First-principles data

| Crystal | Space group | System | Method | Remark | Result | measured |
|---|---|---|---|---|---|---|
| Cd5HgS3Se3 | Cm | neutral mercury on the cadmium site (site 2 of 5), 36-atom supercell | CAM-B3LYP | - | computed largest gap near E_F 4.093 eV; computed E_gap (HOMO-LUMO) 4.093 eV | - |
| InNbO4 | P2/c | (010) surface, 11.6 Å film | SCAN+rVV10 | doubtful: it includes the strain energy of another functional's geometry | γ_surf 1.1 J/m^2 | - |
| MnFe9CoPt | P4mm | Ag substituting for Fe (site 2 of 6), 1 in 18 | PBEsol | - | DOS within ~0.4 eV of E_F 1.049 states/eV per atom; spin polarization around the Fermi energy -7.07 %; largest atomic spin magnetic moment 2.726 Bohr magnetons | - |
| NbSeI3 | C2/c | - | MS-PBEl | - | computed largest gap near E_F 0.841 eV; computed E_gap (HOMO-LUMO) 0.841 eV | - |
| Ba4Sc3O10 | I4/mmm | neutral scandium-site vacancy (site 2 of 2), 34-atom supercell | r2SCAN | - | average outward relaxation of the first-neighbor shell around the defect 0.103 Å; max. displacement of host atoms 0.303 Å | - |
| BaZn2Si2 | I4/mmm | neutral barium-site vacancy, 25-atom supercell, elemental reference states | r2SCAN | - | formation enthalpy 3.3 eV | - |
| Sr2ScO3Cl | P4/nmm | (100) surface, 10.2 Å film | HSE06 | - | γ_surf 0.8 J/m^2 | - |
| Rb2CuTaS4 | Fddd | neutral rubidium-site vacancy, 32-atom supercell | r2SCAN+D3(BJ)-ATM | - | M_tot per cell 0.988 Bohr magnetons; largest atomic spin magnetic moment 0.121 Bohr magnetons | - |
| In7Te10 | R32 | indium-site bismuth (site 3 of 3), sublattice concentration 1/14 | PBEsol | - | substitution energy 0.7 eV | - |
| TiNb3CN3 | Pm-3m | - | OFR2 | - | DOS within ~0.4 eV of E_F 0.470 states/eV per atom | - |
| ordered TaVGe0.5Si0.5 | P4mm | germanium-site indium, sublattice concentration 1/4 | r2SCAN | - | substitution energy 2.3 eV | - |
| LiAg3Ru2O6 | C2/m | Nb substituting for Ru, 1 in 6 | PBEsol | doubtful: two programs disagree under PBEsol | DOS within ~0.4 eV of E_F 0.374 states/eV per atom; M_tot per cell 8.999 Bohr magnetons; largest atomic spin magnetic moment 1.169 Bohr magnetons | - |
| Ba2PbF6 | Immm | (001) facet, 6.4 Å thin film | HSE06 | - | γ_surf 0.5 J/m^2 | - |
| Cd4AtCl7 | P1 | - | PBEsol | - | conduction-band effective mass 0.42 m_0 | - |
| rutile tin dioxide | P4_2/mnm | tin-site titanium, sublattice concentration 1/8 | HSE06 | - | computed largest gap near E_F 3.474 eV; computed E_gap (HOMO-LUMO) 3.474 eV | undoped SnO2 (rutile, P42/mnm): band gap = 3.5 eV |
| Ta2CN | P-6m2 | - | HSE06 | - | computed energy band gap 0.0 eV | - |